Computed values

wurtzite GaN, +1.5% (0001) biaxial strain by PBEsol+D3(BJ) => mean electronic relative permittivity 6.022, long-wavelength refractive index (mean over directions) 2.454 [observed: unstrained GaN (wurtzite, P63mc): electronic permittivity 5.35 (high-frequency), refractive index 2.5 (298 K, near band gap energy)]